First-principles data

According to RPBE//r²SCAN+rVV10, the ligand transfer F* + BCl3 → Cl* + BFCl2, which hands Cl to a top Li atom (originally bonded to 5 F) on LiF(100) (1.18 nm² cell) (remark: not checked against measurements) has an energy of the most strongly bound state found relative to the separated reactants of -0.06 eV and a ΔE$_{rxn}$ from the most strongly bound state found to the separated products of -0.03 eV.

According to r²SCAN+rVV10, the ligand transfer F* + SiBr4 → Br* + SiFBr3, which hands Br to a top Ga atom (originally bonded to 3 F and 2 O) on fluorinated β-Ga$_{2}$O$_{3}$(010), θ(F) = 11.6 nm⁻² (1.37 nm² supercell) (remark: not checked against measurements; the surface is metastable, as it has a lower form) has an energy of the most strongly bound state found relative to the separated reactants of -1.96 eV and a ΔE$_{rxn}$ from the most strongly bound state found to the separated products of 0.82 eV.

At the rev-vdW-DF2//r²SCAN+rVV10 level, the ligand transfer F* + HCl → Cl* + HF, which hands Cl to a top Hf atom (originally bonded to 6 F) on ($\bar{1}$11)-oriented HfF$_{4}$ surface (1.78 nm² supercell) (remark: not checked against measurements) shows an energy of the most strongly bound state found relative to the separated reactants of -0.41 eV and a ΔE$_{rxn}$ from the most strongly bound state found to the separated products of 0.64 eV.

At the r²SCAN+rVV10 level, the ligand transfer Cl* + Al(CH3)3 → CH3* + AlCl(CH3)2, which hands CH3 to a top Cu atom (originally bonded to 3 Cl) on (110)-oriented CuCl surface (1.60 nm² supercell) (remark: not checked against measurements; the whole slab distorted, so it may not be the real surface) shows an energy of the most strongly bound state found relative to the separated reactants of -0.95 eV.